{"formula": "crystalline InGaZnO₄ (R3m) containing 7.7×10²⁰ cm⁻³ of substitutional Sr on 6.25% of the Zn positions", "case": "crystalline, separate Ga and Zn layers, periodic dopants (q = 0, site sym. m), undoped r2SCAN cell, w/o SOC", "xc": "LAK on r2SCAN geometries", "remark": "the same calculation in HSE06 missed its lab check", "computed change in the band gap on doping (between the host-like band edges) [eV]": 0.085}
{"formula": "Mg-doped AlSb (F-43m, 2.7×10²⁰ cm⁻³, 1.56% of Al sites substituted)", "case": "ordered neutral dopants, r2SCAN+rVV10 lattice parameters of the pristine host, spin-orbit coupling neglected", "xc": "r2SCAN", "remark": "the same calculation in HSE06 missed its lab check", "computed change in the band gap on doping (between the host-like band edges) [eV]": -0.022}
{"formula": "S-doped AlAs (F-43m, 6.8×10²⁰ cm⁻³, 3.12% of As sites substituted)", "case": "periodic charge-neutral doping, pristine r2SCAN lattice constants, SOC not included", "xc": "HSE06 on r2SCAN geometries", "remark": "this method missed its lab check", "computed change in the band gap on doping (between the host-like band edges) [eV]": -0.008}
{"formula": "4H-SiC (P63mc) with S on 6.25% of the Si sites (3.0×10²¹ cm⁻³)", "case": "periodic array of neutral dopants, site beside 4 C (quasi-cubic), at the undoped r2SCAN lattice, site symmetry m, no spin-orbit coupling", "xc": "LAK on r2SCAN geometries", "remark": "not checked against measurements; other states lie between the host-like edges", "computed change in the band gap on doping (between the host-like band edges) [eV]": -0.103}
{"formula": "Cl-substituted GaN (P63mc, N-site dopant fraction 1.39%, dopant density 6.1×10²⁰ cm⁻³)", "case": "periodic charge-neutral doping, pristine r2SCAN lattice constants, SOC not included", "xc": "r2SCAN", "remark": "the same calculation in HSE06 missed its lab check", "computed change in the band gap on doping (between the host-like band edges) [eV]": -0.026}
{"formula": "2H-WSe2 (P63/mmc) with F on 2.08% of the Se sites (6.7×10²⁰ cm⁻³)", "case": "bulk layered crystal, periodic array of neutral dopants, at the undoped r2SCAN+rVV10 lattice, site symmetry m, no spin-orbit coupling", "xc": "r2SCAN on r2SCAN+rVV10 geometries", "remark": "not checked against measurements; another form is close in energy, and other methods may prefer it; other states lie between the host-like edges", "computed change in the band gap on doping (between the host-like band edges) [eV]": 0.013}
{"formula": "Zn2SnO4 (P4122) with Ce on 6.25% of the Zn sites (1.5×10²¹ cm⁻³)", "case": "periodic array of neutral dopants, site beside 4 O, at the undoped r2SCAN lattice, site symmetry 2, no spin-orbit coupling", "xc": "TASK on r2SCAN geometries", "remark": "the same calculation in HSE06 missed its lab check", "computed change in the band gap on doping (between the host-like band edges) [eV]": 0.110}
{"formula": "MgZnO2 (Pmc21) with Zr on 3.12% of the Mg sites (6.6×10²⁰ cm⁻³)", "case": "ordered alloy, periodic array of neutral dopants, at the undoped r2SCAN lattice, no spin-orbit coupling", "xc": "LAK on r2SCAN geometries", "remark": "the same calculation in HSE06 missed its lab check", "computed change in the band gap on doping (between the host-like band edges) [eV]": -0.056}
{"formula": "In₂O₃:B (Ia-3, 6.25% of In sites, [B] = 1.9×10²¹ cm⁻³)", "case": "periodically repeated neutral dopants, site with 6 O neighbors and point symmetry 1, r2SCAN lattice constants of the pristine host, no SOC", "xc": "LAK on r2SCAN geometries", "remark": "the same calculation in HSE06 missed its lab check; another form is close in energy, and other methods may prefer it; other states lie between the host-like edges", "computed change in the band gap on doping (between the host-like band edges) [eV]": 0.002}
{"formula": "crystalline InGaZnO₄ (R3m) containing 7.7×10²⁰ cm⁻³ of substitutional La on 6.25% of the Zn positions", "case": "ordered uncharged dopants in a crystal with separate gallium and zinc layers, r2SCAN-optimized lattice of the undoped material, spin-orbit effects ignored", "xc": "TASK on r2SCAN geometries", "remark": "the same calculation in HSE06 missed its lab check", "computed change in the band gap on doping (between the host-like band edges) [eV]": 0.077}
{"formula": "rutile-phase GeO₂ (space group P42/mnm) with 6.25% of the Ge atoms replaced by Mo (2.2×10²¹ cm⁻³)", "case": "periodic charge-neutral doping, pristine r2SCAN lattice constants, SOC not included", "xc": "HSE06 on r2SCAN geometries", "remark": "not checked against measurements; other states lie between the host-like edges", "computed change in the band gap on doping (between the host-like band edges) [eV]": 0.303, "computed gap between the doped cell's filled and empty bands (at the sampled k-points) [eV]": 1.940}
{"formula": "Cl-doped ZnSe (F-43m, 6.25% of Se sites substituted, 1.4×10²¹ cm⁻³)", "case": "periodic charge-neutral doping, pristine r2SCAN lattice constants, SOC not included", "xc": "HSE06 on r2SCAN geometries", "remark": "this method missed its lab check", "computed change in the band gap on doping (between the host-like band edges) [eV]": -0.114}
{"formula": "MgZnO2 (Pmc21) with H on 6.25% of the O sites (2.6×10²¹ cm⁻³)", "case": "ordered alloy, periodic array of neutral dopants, site beside 2 Mg and 2 Zn, at the undoped r2SCAN lattice, site symmetry m, no spin-orbit coupling", "xc": "TASK on r2SCAN geometries", "remark": "the same calculation in HSE06 missed its lab check; another form is close in energy, and other methods may prefer it", "computed change in the band gap on doping (between the host-like band edges) [eV]": 0.382}
{"formula": "Zn-doped SiGe (F-43m, 7.3×10²⁰ cm⁻³, 3.12% of Si sites substituted)", "case": "ordered alloy, periodically repeated neutral dopants, lattice constants fixed at the undoped r2SCAN values, no SOC", "xc": "HSE06 on r2SCAN geometries", "remark": "this method missed its lab check", "computed change in the band gap on doping (between the host-like band edges) [eV]": -0.233}
{"formula": "Fd-3m Ge_(1−x)Pb_x with x = 0.781% (3.4×10²⁰ substitutional Pb atoms per cm³)", "case": "periodically doped with neutral impurities, r2SCAN cell parameters from before doping, excluding SOC, CB edge read at the L point", "xc": "TASK on r2SCAN geometries", "remark": "the same calculation in HSE06 missed its lab check; other states lie between the host-like edges; the band edge that is followed isn't the host's outermost in this method", "computed change in the band gap on doping (between the host-like band edges) [eV]": -0.026}
{"formula": "Sc-doped GaAs (F-43m, 6.25% of Ga sites substituted, 1.4×10²¹ cm⁻³)", "case": "periodic charge-neutral doping, pristine r2SCAN lattice constants, SOC not included", "xc": "HSE06 on r2SCAN geometries", "remark": "this method missed its lab check", "computed change in the band gap on doping (between the host-like band edges) [eV]": 0.291}
{"formula": "heavily doped β-Ga₂O₃ (C2/m) in which Nb occupies 1.67% of the Ga positions (N_Nb = 6.3×10²⁰ cm⁻³)", "case": "r2SCAN cell dimensions of the dopant-free crystal, periodic neutral dopants on 6-coordinate sites with O ligands, local point group m, spin-orbit effects excluded", "xc": "TASK on r2SCAN geometries", "remark": "the same calculation in HSE06 missed its lab check; dopant states pin the Fermi level, so the carrier count is an estimate", "computed change in the band gap on doping (between the host-like band edges) [eV]": 0.054}
{"formula": "As-substituted GaN (P63mc, N-site dopant fraction 1.39%, dopant density 6.1×10²⁰ cm⁻³)", "case": "periodic charge-neutral doping, pristine r2SCAN lattice constants, SOC not included", "xc": "LAK on r2SCAN geometries", "remark": "the same calculation in HSE06 missed its lab check; other states lie between the host-like edges", "computed change in the band gap on doping (between the host-like band edges) [eV]": -0.017}
{"formula": "Se-doped InSb (F-43m, 9.0×10²⁰ cm⁻³, 6.25% of Sb sites substituted)", "case": "ordered neutral dopants, r2SCAN+rVV10 lattice parameters of the pristine host, spin-orbit coupling neglected", "xc": "HSE06 on r2SCAN geometries", "remark": "this method missed its lab check", "computed change in the band gap on doping (between the host-like band edges) [eV]": -0.199}
{"formula": "cerium-doped anatase TiO₂ (I41/amd), 1.56% Ti-site substitution, 4.6×10²⁰ cm⁻³", "case": "periodic charge-neutral doping, pristine r2SCAN lattice constants, SOC not included", "xc": "r2SCAN", "remark": "the same calculation in HSE06 missed its lab check", "computed change in the band gap on doping (between the host-like band edges) [eV]": 0.023}
{"formula": "SnO₂ (space group P42/mnm) with 1.04% of the O atoms replaced by Br (5.7×10²⁰ cm⁻³)", "case": "neutral dopants in a periodic supercell, undoped r2SCAN lattice parameters, C2v site symmetry, without SOC", "xc": "r2SCAN", "remark": "the same calculation in HSE06 missed its lab check; another form is close in energy, and other methods may prefer it", "computed change in the band gap on doping (between the host-like band edges) [eV]": -0.013}
{"formula": "cubic SrTiO₃ (Pm-3m) with a 6.25% Nb fraction on the Ti sublattice (1.0×10²¹ cm⁻³)", "case": "periodic charge-neutral doping, pristine r2SCAN lattice constants, SOC not included", "xc": "r2SCAN", "remark": "the same calculation in HSE06 missed its lab check; forms that distort the whole host were lower", "computed change in the band gap on doping (between the host-like band edges) [eV]": 0.093}
{"formula": "2H-WS2 (P63/mmc) with I on 2.08% of the S sites (7.7×10²⁰ cm⁻³)", "case": "bulk layered crystal, periodic array of neutral dopants, at the undoped r2SCAN+rVV10 lattice, no spin-orbit coupling", "xc": "TASK on r2SCAN+rVV10 geometries", "remark": "not checked against measurements; its carriers are neither clearly free nor bound", "computed change in the band gap on doping (between the host-like band edges) [eV]": -0.096}
{"formula": "cubic SrTiO3 (Pm-3m) with Zr on 3.7% of the Ti sites (6.2×10²⁰ cm⁻³)", "case": "periodic array of neutral dopants, at the undoped r2SCAN lattice, no spin-orbit coupling", "xc": "r2SCAN", "remark": "the same calculation in HSE06 missed its lab check; forms that distort the whole host were lower", "computed change in the band gap on doping (between the host-like band edges) [eV]": 0.035}